HSE06 hybrid DFT gives a neutral vacancy on the copper sublattice (V_Cu) in Pt2NiCuAl2 (R3m, No. 160) (24-atom cell) a DOS within ~0.4 eV of E_F of 0.312 states/eV per atom.

DFT (PBEsol) predicts that a neutral vacancy on the rubidium sublattice (V_Rb) in Rb2SiH5F (I4mm, No. 107) (36-atom cell) (remark: doubtful: the moment doesn't fit the electron count, so bands are partly filled on this k-mesh) has a total magnetization of the cell of 0.781 μ_B and a maximum local spin moment of 0.024 μ_B.

DFT-LDA gives a phosphorus-on-selenium substitution (P_Se) in Rb2ZnGeSe4 (I-42m, No. 121) (1 in 16) a total magnetization of the cell of 1 μ_B and a maximum local spin moment of 0.685 μ_B.

AM05 predicts that neutral interstitial tin (Sn_i) in Au3In4Sn2 (P-3m1, No. 164) (36-atom cell, from the pure elements) (remark: doubtful: it includes the strain energy of another functional's geometry) has a formation energy of 1.4 eV.

DFT (PBEsol) predicts that an ordered In0.5Ga0.5P0.5Sb0.5(11-20) slab (P3m1, No. 156) (6.3 Å film) has an E_surf of 0.4 J/m².

PET-OMAD-S (machine-learned potential) predicts that a neutral hydrogen interstitial defect (H_i) in BaAu4In6 (P-6m2, No. 187) (33-atom cell, from the pure elements) has a formation energy of 0.5 eV.

r2SCAN meta-GGA predicts that a phosphorus-on-nitrogen substitution (P_N) (site 6 of 6) in HfZr4NbN6 (P3m1, No. 156) (1 in 18) has a substitutional energy of 2.5 eV.

HISS predicts that a Ta5W4(110) slab (I4/mmm, No. 139) (6.8 Å film) (remark: doubtful: it includes the strain energy of another functional's geometry) has an E_surf of 3.3 J/m².

DFT (PBEsol) predicts that a Cd2OSe(110) slab (Cmc21, No. 36) (3.6 Å film) has an ionization potential of 5.8 eV.

HSE06+D3(BJ) predicts that a neutral indium antisite on the selenium site (In_Se) (site 7 of 8) in ordered In0.875Ga0.125Se (P3m1, No. 156) (48-atom cell) (remark: doubtful: the moment doesn't fit the electron count, so bands are partly filled on this k-mesh) has a calculated HOMO-LUMO gap of 0.000 eV, a total magnetization of the cell of 0.500 μ_B and a maximum local spin moment of 0.040 μ_B.

r2SCAN+rVV10 gives Fe5Ir4 (I4/mmm, No. 139) (remark: not the ground state) a volume per atom of 13 Å3/atom.

r2SCAN+rVV10 gives a sheet of YHBrI (P63mc) (3 layers) (remark: doubtful) a conduction band minimum below the vacuum level of 2.6 eV.

r2SCAN meta-GGA gives a hafnium-on-vanadium substitution (Hf_V) in D022 VAl3 (1 in 9) a DOS within ~0.4 eV of E_F of 0.273 states/eV per atom.

DFT (PBEsol) predicts that a neutral vacancy on the molybdenum sublattice (V_Mo) in Mo6IrCu (Pm-3, No. 200) (32-atom cell) has a DOS within ~0.4 eV of E_F of 0.945 states/eV per atom.

AM05 predicts that a lead-on-niobium substitution (Pb_Nb) in Cr3Si-type Nb3Al (1 in 24) (remark: doubtful: it includes the strain energy of another functional's geometry) has a substitutional energy of 0.7 eV.

HISS gives the (0001) surface of Ni2AgIn2 (P-3m1) (10.4 Å film) a DOS within ~0.2 eV of E_F of 0.382 states/eV per atom.

DFT (PBEsol) predicts that Cs2TlTiCl6 (Fm-3m, No. 225) has a maximum local spin moment of 0.821 μ_B.

HSE06 hybrid DFT predicts that a sulfur-on-phosphorus substitution (S_P) in Ti4P3 (I-43d, No. 220) (1 in 12) has a substitutional energy of 0.2 eV.

DFT (PBEsol) predicts that a RbBaBr3(100) slab (Pmmn, No. 59) (12.2 Å film) has an ionization potential of 5.5 eV.

optB88-vdW predicts that the (010) surface of LiC2HO2 (P-1) (14.1 Å film) has a calculated lowest direct band-gap energy E_dir of 2.973 eV.

HSE03 predicts that a (100) film of Y2HfGa2 (about 14 Å thick (on the ordered crystal's own axes), with Pb for the outermost Ga) has a calculated electronic band gap of 0.0 eV.

DFT (PBEsol) gives a lead-on-tin substitution (Pb_Sn) (site 3 of 3) in ordered Sn0.25Si0.75 (Pm, No. 6) (1 in 6) a DOS within ~0.4 eV of E_F of 0.172 states/eV per atom.

HSE06 hybrid DFT predicts that MgBi2O6 (P42/mnm) has a calculated max. energy gap near E_F of 0.986 eV and a calculated HOMO-LUMO gap of 0.986 eV. Experiment gives it an optical gap of 1.8 eV (diffuse reflectance).

DFT (PBEsol) predicts that rock-salt VN (Fm-3m, No. 225) (remark: doubtful: two programs disagree under PBEsol) has a 589 nm reflectivity of 82.14 %, an optical extinction coefficient at a wavelength of 589 nm of 3.894 and an optical extinction coefficient at a wavelength of 193 nm of 2.457.